Calculated properties

HSE06 on r²SCAN+rVV10 geometries run on slab model of the monoclinic HfO2 (100) surface (P21/c, free-standing, 6 cation layers), O → NH substitution, 2 per 27 Å² on each side (remark: not checked against measurements) finished: surface energy γ (mean of both faces, relative to the crystal and free NH3 and H2O at 0 K) = 2.72 J m⁻², ΔE vs. bulk m-phase (P21/c) and free NH3 and H2O at 0 K = 768.6 meV per cation, ΔE per O → NH substitution vs. the bare slab (NH3 in, H2O out, negative if favorable) = 0.759 eV
LAK ΔSCF on r²SCAN geometries run on amorphous In-Ga-Zn-O (In:Ga:Zn = 5:1:6), Zn atom (with a share of the trapped electrons; neighbours O at 1.92, 2.03 and 2.11 Å; nearest metal In at 2.56 Å; 1.76 Å from the defect) at an O vacancy holding one H (charge -1; as H on metal; the missing O was bonded to 2 In and 2 Zn; nearest metals Zn at 1.8 Å, In at 2.0 Å, Zn at 2.3 Å, In at 2.7 Å and In at 3.7 Å) (remark: not checked against measurements; a learned potential made the glass; it may ionize in a larger cell; metals trap two of the electrons, and in HSE06 such forms are almost never as stable as charge +1; without the cell's charged background, about 0.2 eV higher per unit of positive charge) finished: ΔBE(Zn 2p) relative to the Zn mean in the defect-free film = -0.25 eV
PBEsol + Landauer transport run on Mn at the Σ3 (111)[1-10] symmetric tilt grain boundary in bcc Mo, substituting for Mo, 5.82 solute atoms per nm² (remark: the same calculation in r2SCAN missed its lab check on pure metals' clean boundaries; the functionals differ widely on the added resistance; what a magnetic solute adds depends strongly on the functional; the functionals differ on the solute's moment; may not be converged; its magnetic state is unsure) finished: spin-resolved specific resistance (spin up) = 2.22 fΩ m², specific resistance for spin-down electrons = 2.22 fΩ m²
r²SCAN-D4//ωB97X-D3(BJ) run on dissociative electron attachment to gas-phase As(OH)3 forming OH⁻ and As(OH)2 (remark: not checked against measurements) finished: thermochemical reaction threshold ΔE(0 K) = 2.17 eV
transition-state theory on rev-vdW-DF2//r²SCAN+rVV10 (no better than guessing on published processes) run on bare Ru(0001) versus methylated amorphous SiO2 (a model of SiOCH), with 2.8 Si-CH3 and 1.4 OH per nm², initial uptake of (ethylcyclopentadienyl)(pyrrolyl)ruthenium after the inhibitor aniline (100 Pa; a full layer wherever it stays), gas-phase precursor at a pressure of 10 Pa (remark: this method missed its lab check on sticking probabilities; first steps on ideal surfaces, not a film's selectivity; one patch of a glass that a learned potential made; the slab may have a lower form; this approach missed its lab check on selectivity; uptake on Ru(0001) may be too high; uptake on SiOCH is rough) finished: log10(R_Ru(0001)/R_SiOCH) for uptake at 150 °C = 12.8, log10(R_Ru(0001)/R_SiOCH) for uptake at 250 °C = 10.5, log10(R_Ru(0001)/R_SiOCH) for uptake at 350 °C = 9.0
HSE06 on r²SCAN geometries run on Mg interstitial in a-InGaZnO4, in charge state +2, EF = (E_VBM + E_CBM)/2, averaged over the most favourable site per cell (remark: not checked against measurements; a learned potential made the glass) finished: E_sol vs. isolated Mg atom = -7.11 eV
r²SCAN+rVV10 run on OH-terminated α-cristobalite SiO2(101) with 4.9 single Si-OH groups per nm², band of the antisymmetric Hf-Cl stretch of Cl bonded to Hf (mixed with the torsion of OH bonded to Si; one mode per cell) at the reacting site before the step O-HfCl3* + N2H4 → O-HfCl2(NHNH2)* + HCl (earlier: HfCl4 binds at O-H and loses Cl as HCl), in-plane cell area of 1.6 nm² (remark: less sure, as it couples to atoms that were held) finished: fraction of the band's vibrational character from the assigned motion = 60 %
HSE06 run on alpha-quartz GeO2, interstitial hydrogen, spin-1/2 center with charge 0 and roughly C1 symmetry (remark: this charge is never the stable one) finished: total germanium spin population = 0.51 electrons, total hydrogen spin population = 0.02 electrons, total oxygen spin population = 0.47 electrons